First-principles data

[mBEEF] MgGa2Ge2 [I4/mmm]: density of states within about 0.2 eV of the Fermi energy = 0.350 states/eV per atom
[DFT (r2SCAN)] TiMo3 [Cmcm], on the lattice of TiV3: density of states within about 0.2 eV of the Fermi energy = 0.636 states/eV per atom
[DFT (r2SCAN)] NaZr2SbTe2 [R-3m]: density of states within about 0.2 eV of the Fermi energy = 0.357 states/eV per atom
[MS-PBEl] WInO4 [Cmmm], +3% biaxial strain in the (001) plane: density of states within about 0.2 eV of the Fermi energy = 0.198 states/eV per atom, E(ε) − E(0) = 19.09 meV atom⁻¹, average in-plane stress (tensile positive) = 8.503 GPa